A (100)-oriented surface of ZrTi₂O (space group #65) was studied in r²SCAN, where its work function equals 3.9 eV.
A nickel interstitial (Niᵢ) in scheelite ErVO₄ was studied in the study of a defect (r2SCAN, against HSE06's band edges), where its defect's formation energy in mid-gap, under the growth that favours it equals 0.60 eV and its interstitial's formation energy in mid-gap, from its element equals 0.60 eV.
alpha-AgSbS₂ (space group #15) was studied in r²SCAN, where its electronic permittivity by r2SCAN equals 9.25.
Within PBEsol against the same structure relaxed again, monoclinic CoGe (compare: structure) is found to have an energy in PBEsol above the lower structure in its try's report of -9 meV per atom.
Within HSE, Mg₂GaSbO₆ (space group #146) is found to have a calculated band gap of 4.5 eV.
Within r²SCAN, BaLa₂ZnO₅ (space group #140) is found to have an electronic permittivity by r2SCAN of 4.45.
Y₁₇Zr₆TiO₃₆ (space group #1) was studied in r²SCAN, where its density equals 5.19 g/cm³, its energy above competing phases equals 86 meV/atom and its cohesive energy equals 7.18 eV/atom.
A neutral tellurium vacancy defect (Vac(Te)) in AgIn₂AlSb₂Te₂ (space group #115) (μ_Te at the Te-rich limit) was studied in r2SCAN+rVV10, where its formation energy equals 2.2 eV.
Within r²SCAN, a (0001)-oriented surface of CsScW₂O₈ (space group #164) (remark: on (0001), next to Cs, O and W) is found to have a barrier to splitting adsorbed H2 in r2SCAN of 1.75 eV, a barrier to splitting gaseous H2 in r2SCAN of 1.689 eV and a transition-state energy for splitting H2 in r2SCAN of 1.69 eV.
CaSnTeO₆ (space group #149) was studied in r2SCAN+rVV10, where its depth of the self-trapped hole's level equals 1.94 eV and its hole self-trapping energy equals 0.715 eV.
Within r²SCAN, MgSb2O6 (space group P42/mnm) (remark: no self-trapped carrier was found) is found to have an electron self-trapping energy of 0.00 eV and a self-trapping energy of an electron on a metal or metalloid of 0.00 eV.
Mg₃MoN₄ (space group #31) was studied in r²SCAN, where its energy of the cheapest swap of two unlike atoms equals 3.93 eV.
Within r²SCAN, a (100)-oriented surface of Ag₄TeO₅ (space group #15) (remark: may be polar) is found to have a surface energy of 0.6 J/m2.
Ge2P2S6 (space group R-3) was studied in r2SCAN+rVV10, where its net magnetic moment equals 0.0 μB/atom.
Cd₃BeTe₄ (space group #121) was studied in r2SCAN+rVV10, where its shear modulus equals 18 GPa and its Young's modulus equals 48 GPa.
Within r²SCAN, a (110)-oriented surface of ordered In₀.₀₆₂₅Ga₁.₉₃₇₅O₃ (space group #1) is found to have a surface energy of 1.4 J/m2.
Within r2SCAN+rVV10, Mg23Zn8FeTe32 (space group P-42m) is found to have a shear modulus of 15 GPa and a Young's modulus of 40 GPa.
Within r²SCAN, a (130)-oriented surface of TiNbOs (space group #63) is found to have a surface energy of 3.0 J/m2.
Within HSE, Ca₂₃SnGe₄O₃₂ (space group #38) is found to have a calculated band gap of 2.1 eV.
Within r²SCAN, Lu₇Pd₂Te₂ (space group #44) is found to have a formation energy of -0.9 eV/atom.
BiAsTe₃ (space group #11) was studied in r2SCAN+rVV10, without spin-orbit coupling, at 300 K, where its density-of-states mass of the electrons equals 0.97 mₑ and its density-of-states mass of the holes equals 1.93 mₑ.
Ca2TiPt7As3 (space group I-4m2) was studied in r²SCAN, where its shear modulus equals 45 GPa and its Young's modulus equals 123 GPa.
Within r²SCAN, LiNi₂F₅ (space group #63) is found to have a volume of 12 Å³/atom.
Within r²SCAN, Sc₈CoZn₂ (space group #12) is found to have a mean surface energy of the equilibrium shape of 1.355 J/m², a share of the equilibrium shape on its main form of face of 12 %, a flatness of the equilibrium shape of 1.02, an elongation of the equilibrium shape of 1.03, a sphericity of the equilibrium shape of 0.96 and a formation energy of a 5 nm particle of 0.030 eV per atom.
A (001)-oriented surface of Pt₅CdAs (space group #123) was studied in r²SCAN, where its adsorption energy of CO by r2SCAN equals -1.73 eV.
La₂MgTiO₆ (space group #14) was studied in r2SCAN+rVV10, where its net magnetic moment equals 0.0 μB/atom.
Within r²SCAN, a (201)-oriented surface of Mg₂Pt₅Ge (space group #55) (remark: on (201), nearest to Pt) is found to have a barrier to splitting gaseous H2 in r2SCAN of 0.009 eV.
Sr2NiGe3 (space group Fmmm) was studied in GGA-PBEsol, where its volume equals 23 Å³/atom.
Within r²SCAN, a (100)-oriented surface of BaPd(SeO₃)₂ (space group #15) is found to have an ionization energy of 5.5 eV.
Within r²SCAN, Y2SiO4(CO3) (space group P-1) is found to have a net magnetic moment of 0.0 μB/atom.
Within r²SCAN, a (0001)-oriented surface of LiZnGe (space group #187) is found to have an adsorption energy of whole H2O in r2SCAN of -0.60 eV.
CuRuO4 (space group Cmmm) was studied in r²SCAN, where its bulk modulus equals 206 GPa.